We ran r²SCAN+rVV10 on La4Ac2TlIn (P4/mmm) (remark: the magnetic order is undecided) and found that its largest local moment is 0.22 μB, its μ_0M_s is 0.08 T, its magnitude of the spin polarization at the Fermi level is 12 % and its energy gain of the FM state over the most stable alternative spin configuration is 4 meV per magnetic atom.